Calculated properties

Formula & Symmetry & Case & Theory & Remark & Calculated energy gap [eV] \\
\hline
CdCu2SiSe2Te2 & Fmm2, orthorhombic & - & DFT (LDA) & - & 0.20 \\
SnB2ZrS3O3 & P1, triclinic & with the lattice vectors of PbB2ZrS3O3 & PBE0-1/3 & - & 4.09 \\
Cd3Sr2O5 & Immm, orthorhombic & - & hybrid DFT (HSE06) & doubtful & 0.82 \\
Cs2GeCl5Br & I4mm, tetragonal & uniaxial strain ε = +1.6% along [110] & HISS & - & 3.85 \\